DFT results

According to DSH, ilmenite-type ZnGeO3 in R-3 (+1.2% biaxial strain in the (0001) plane) has a calculated band gap of 5.5 eV.
According to DFT-HSE06, ordered Si₀.₆₂₅Ge₀.₃₇₅ in No. 8 has an energy of mixing from Si and Ge in the P63/mmc structure of 14.32 meV/atom.